| compound | space group | theory | energy separation between the two highest valence bands [eV] |
|---|---|---|---|
| C₁₀H₂₀N₆NiO₈S₂ | P1̄ | r2SCAN+rVV10 | 0.22 |